Q: What does r2SCAN give for an In atom (with a share of the trapped electrons; neighbours O at 2.19 and 2.21 Å; nearest metal Zn at 3.09 Å; 3.0 Å from the defect) at interstitial H (charge -1; as a hydroxyl; nearest metals Ga at 2.6 Å, Zn at 2.6 Å, Ga at 2.7 Å, Zn at 2.7 Å and In at 3.0 Å) in amorphous InGaZnO4 quenched at 270 K/ps (remark: a learned potential made the glass; it may ionize in a larger cell; metals trap two of the electrons, and in HSE06 such forms are almost never as stable as charge +1; includes a lasting rearrangement of the glass)?
A: The gain of s electrons in the atom's sphere (relative to the same atom without the defect) is 0.36.

Q: What does ωB97M-V//r²SCAN+rVV10 give for the reaction O-AlMe2* + H2O → O-AlMe(OH)* + CH4 (co-reactant's ligand exchange; following O-H* + AlMe3 → O-AlMe2* + CH4; the grafted Al is bonded to one O and one OH of the surface) on α-cristobalite SiO2(101) with 4.9 single silanols per nm² (1.63 nm² cell) (remark: not checked against measurements; includes a rearrangement after desorption)?
A: The desorption energy of the gaseous product is -0.35 eV.